Computed values

r²SCAN on HSE06 geometries gives Al on Zr's site next to C on O's site in monoclinic ZrO2 [P21/c] (charge +2, spin 1/2, on the O site with 3 Zr at a mean 2.09 Å, about C1 symmetry) a net spin on all the Al atoms of 0.03 electrons, a net spin on all the C atoms of 0.52 electrons, a net spin on all the O atoms of 0.27 electrons and a net spin on all the Zr atoms of 0.18 electrons.
RPBE on rescaled r²SCAN geometries predicts that P trapped at a vacancy of Al in RhAl [Pm-3m] (P next to 8 Rh and 6 Al, including the vacancy's formation, P taken from P2 gas, removed Al referred to the pure element) (remark: not checked against measurements) has a solution energy (without zero-point energy) of 1.86 eV and a solution energy (with zero-point energy from r2SCAN) of 1.88 eV.
rev-vdW-DF2 predicts that the transition-state structure for H diffusing into the Mo(111) slab (1.9 hydrogen atoms nm⁻², on the path linking the energetically preferred surface and subsurface (to 2.15 Å depth) positions) (remark: run without spin, though it may be magnetic) has a largest displacement of a host atom of 0.21 Å and a strain energy of the host lattice of 0.37 eV.
r²SCAN ΔSCF on r²SCAN+rVV10 geometries gives an N atom (bonded to H and 2 C, and to Hf of the surface; donating an H bond to O) of intact adsorbed HNMe2 on monoclinic HfO2(001) after fluorination, with 7.6 F atoms/nm² in bridge sites (θ = 0.95 nm⁻²) (remark: not checked against measurements; one of several forms of this termination; the surface is metastable, as it has a lower form) a core-level N 1s binding-energy shift (relative to N bonded to H and 2 C in gaseous HNMe2) of 0.74 eV, an initial-state part of the N 1s shift (relative to N bonded to H and 2 C in gaseous HNMe2) of 2.40 eV and a final-state (screening) part of the N 1s shift (relative to N bonded to H and 2 C in gaseous HNMe2) of -1.66 eV.